First-principles data

## brookite TiO2, (010) surface, 4.6 Å thick film
MACE-MPA-0 (machine-learned potential) results
surface energy: 0.56 J/m2
measured: TiO2 (brookite, Pbca): mean surface energy = 1 J/m² (calorimetry)

## Ga2Al2N3As in Cm, no. 8, (010) surface, 6.8 Å thick film
SevenNet-0 (machine-learned potential) results
surface energy: 0.37 J/m2

## zinc-blende GaAs, (110) surface, 12.1 Å thick film
DFT (r2SCAN) results
surface energy: 0.72 J/m2
measured: surface energy = 0.76 J/m² (single crystal, (110) face, double cantilever beam)

## AgCuS in Cmcm, no. 63, (010) surface, 10.1 Å thick film
DFT-PBEsol results
surface energy: 0.41 J/m2

## hexagonal VSi2, (0001) surface, 8.4 Å thick film
DFT-PBEsol results
surface energy: 2.39 J/m2

## CuS2 in Pnnm, no. 58, (100) surface, 7.1 Å thick film
SevenNet-0 (machine-learned potential) results
surface energy: 0.33 J/m2

## fcc Co, (001) surface, 19.4 Å thick film
DFT-PBE results
surface energy: 2.49 J/m2
measured: Co (Fm-3m): mean surface energy = 2.282 J/m² (high temperature, near melting point)

## NiSbS in P213, (001) surface, 8.8 Å film
DFT (r2SCAN) results
remark: doubtful: it includes the strain energy of another functional's geometry
surface energy: 0.47 J/m2

## CdHgSe2 in P3m1, (11-20) surface, 6.6 Å film
DFT (LDA) results
remark: doubtful: it includes the strain energy of another functional's geometry
surface energy: 0.33 J/m2

## InScO3 in C2/m, (001) surface, 13.1 Å film
DFT-PBEsol results
surface energy: 0.81 J/m2

## CrB-type YGe, (010) surface, 10.8 Å thick film
DFT-PBEsol results
surface energy: 1.08 J/m2

## Al3GaP4 in Cm, no. 8, (010) surface, 9.6 Å thick film
DFT-PBEsol results
surface energy: 0.87 J/m2

## NiFe in P2/m, no. 10, (001) surface, 22.6 Å thick film
CHGNet 0.3.0 (machine-learned potential) results
surface energy: 1.09 J/m2

## ZrNiSi2 in Pmn21, (100) surface, 5.8 Å film
SevenNet-0 (machine-learned potential) results
surface energy: 1.17 J/m2

## TaMo4 in I4/m, no. 87, (110) surface, 5.0 Å thick film
PET-OMAD-S (machine-learned potential) results
surface energy: 3.34 J/m2

## orthorhombic perovskite SrSnO3 in Pnma, no. 62, (001) surface, 5.8 Å thick film
rigid-ion Morse (force field) results
surface energy: 1.56 J/m2